DFT results

Compound  System  Functional  Remark  Result
Al0.75Sc0.25N in the wurtzite structure with 4.17% of its cations and 4.17% of its nitrogen atoms removed to form compensating vacancies  stress-free, Al34Sc12N46 SQS supercell, one configuration, monodomain  r2SCAN+rVV10  -  piezoelectric strain constant d33 26.2 pm/V; piezoelectric strain constant d31 -8.0 pm/V; piezoelectric strain constant d15 -1.8 pm/V; d33,f with in-plane substrate clamping, along c 16.10 pm/V
wurtzite polymorph of Al0.67Sc0.33N with As substituting for 4.17 of every 100 anions  stress-free, Al32Sc16N46As2 SQS supercell, one configuration, monodomain  PBEsol  the same calculation in r2SCAN+rVV10 missed its lab check  piezoelectric strain constant d33 15.7 pm/V; piezoelectric strain constant d31 -5.8 pm/V; piezoelectric strain constant d15 -3.2 pm/V; d33,f with in-plane substrate clamping, along c 9.59 pm/V
w-AlN:Lu with Lu at 33.3% of cation sites  stress-free, Al32Lu16N48 SQS supercell, one configuration, monodomain  PBEsol  the same calculation in r2SCAN+rVV10 missed its lab check  piezoelectric strain constant d33 20.6 pm/V; piezoelectric strain constant d31 -8.2 pm/V; piezoelectric strain constant d15 -3.7 pm/V; d33,f with in-plane substrate clamping, along c 10.79 pm/V
polar orthorhombic (Pca21) Hf0.5Zr0.5O2 with La on 12.5% of the cation sites and compensating vacancies on 3.12% of the O sites  fully relaxed, one Hf14Zr14La4O62 special quasirandom structure (SQS), single-domain, x_1 along the long axis and x_3 along P, with P referenced to fluorite  r2SCAN  not checked against measurements; functionals disagree widely  piezoelectric strain constant d33 2.8 pm/V; d33,f with in-plane substrate clamping, along c -0.56 pm/V
layered Sr-doped Pca2₁ ZrO2, Sr on 6.25% of cation sites filling adjacent cation planes ⊥ b in turn, with compensating vacancies on 3.12% of O sites  fully relaxed Zr30Sr2O62 supercell, single-domain, x_1 along the long axis and x_3 along P, with P referenced to fluorite  r2SCAN+rVV10  not checked against measurements  piezoelectric strain constant d33 -1.5 pm/V; piezoelectric strain constant d31 -2.6 pm/V; piezoelectric strain constant d32 -3.1 pm/V; piezoelectric strain constant d15 -5.9 pm/V; piezoelectric strain constant d24 6.8 pm/V; d33,f with in-plane substrate clamping, along c -3.28 pm/V
wurtzite GaN alloyed with Zn and Ti at 25% and 25% of the cation sites, respectively  stress-free, Ga24Zn12Ti12N48 SQS supercell, one configuration, monodomain  r2SCAN+rVV10  this method missed its lab check  piezoelectric strain constant d33 5.6 pm/V; piezoelectric strain constant d31 -2.5 pm/V; piezoelectric strain constant d15 -2.8 pm/V; d33,f with in-plane substrate clamping, along c 3.59 pm/V
w-GaN:Y with Y at 8.33% of cation sites  stress-free, Ga44Y4N48 SQS supercell, one configuration, monodomain  LDA  the same calculation in r2SCAN+rVV10 missed its lab check  piezoelectric strain constant d33 5.2 pm/V; piezoelectric strain constant d31 -2.4 pm/V; piezoelectric strain constant d15 -3.9 pm/V; d33,f with in-plane substrate clamping, along c 3.52 pm/V
La,F-codoped polar orthorhombic ZrO2 (Pca2₁) with La on 12.5% of cation sites and F on 6.25% of anion sites  fully relaxed, one Zr28La4O60F4 special quasirandom structure (SQS), single-domain, x_1 along the long axis and x_3 along P, with P referenced to fluorite  HSE06  not checked against measurements  piezoelectric strain constant d33 -1.3 pm/V; piezoelectric strain constant d31 -7.4 pm/V; piezoelectric strain constant d32 -1.6 pm/V; piezoelectric strain constant d15 -6.1 pm/V; piezoelectric strain constant d24 6.7 pm/V; d33,f with in-plane substrate clamping, along c -3.69 pm/V